Simulation summary

| formula | space group | case | method | surface energy [J/m2] |
|---|---|---|---|---|
| RaAuAs (11-22) | P-6m2, #187 | - | r²SCAN+rVV10 | 0.72 |
| Ni2TiAl (10-12) | P63/mmc, #194 | spin polarization neglected | r²SCAN | 2.19 |
| YReB2 (101) | Pnma, #62 | - | r²SCAN+rVV10 | 2.55 |
| K3W2Mo4As6 (001) | I4/mmm, #139 | - | r²SCAN | 0.35 |
| InCl | P4/nmm | (001) surface | r²SCAN+rVV10 | 0.20 |
| HfAs (20-21) | P-6m2, #187 | - | r²SCAN+rVV10 | 1.63 |
| YWN3 (112) | Cc, #9 | - | r²SCAN | 1.61 |
| CsSb4O6Cl (0001) | P6/mmm, #191 | - | r²SCAN+rVV10 | 0.13 |
| Y2CuO2Cl3 | P21/m | (001) surface | r²SCAN+rVV10 | 0.18 |
| CsCl-type MgRh (100) | - | - | r²SCAN | 1.92 |
| KAuGe | P63/mmc | (10-13) surface | GGA-PBE | 0.37 |
| Pt2In3 (10-10) | P-3m1, #164 | - | r²SCAN+rVV10 | 1.28 |